{"compound": "Zn(OH)2", "space_group": "Cmc21", "method": "HSE", "calculated minimum direct band gap [eV]": 4.22}